Crystal & Case & Method & Remark & Result \\
\hline
Mo(110) + 0.5 ML O (3-fold hollow, 2×1) & one impact of a neutral 50 eV Ar atom, θ_in = 0°, aimed 0.1 Å from the topmost atom, here O, along a line 0.10 Å from O 1.1 Å above the top and 1.65 Å from Mo in the top level, surface at 0 K, depth below the host's top atom, negative if above & r²SCAN molecular dynamics & one trajectory, not a mean & kinetic energy of the slab (at 36.9 fs) 37.67 eV; kinetic energy of the slab (at 70.3 fs) 25.73 eV; kinetic energy of the slab (at 93.5 fs) 19.91 eV; kinetic energy of the slab (at 115.3 fs) 14.52 eV; kinetic energy of the slab (at 138.9 fs) 10.64 eV; kinetic energy of the slab (at 180.9 fs) 17.10 eV \\
H/Si(100)-(2×1) (two H per dimer, one on each atom) & one impact of a neutral 5 eV H atom, θ = 0°, impact point 0.1 Å from the uppermost Si atom, impact parameter 0.58 Å to an H at +1.4 Å and 0.10 Å to an Si at 0 Å relative to the top, T_s = 0 K, depth positive below the highest host atom, negative above & r²SCAN molecular dynamics & the total energy wasn't well conserved; one trajectory, not a mean & kinetic energy of the slab (at 11.9 fs) 1.24 eV; kinetic energy of the slab (at 14.9 fs) 1.27 eV; kinetic energy of the slab (at 22 fs) 0.59 eV; kinetic energy of the slab (at 29.4 fs) 0.94 eV; kinetic energy of the slab (at 36.9 fs) 0.25 eV; kinetic energy of the slab (at 44.8 fs) 1.02 eV \\